crystal  symmetry  functional  bulk modulus [GPa]
cubic PbSc3C  Pm-3m  PET-OMat-S (machine-learned potential)  96
tetragonal IrCo2Si6  I4/mmm  SevenNet-0 (machine-learned potential)  163
tetragonal Ca2AsH  P4/mmm  DFT-PBE  43
tetragonal Ni8PdFe2Mn  P4mm  PET-OMat-S (machine-learned potential)  143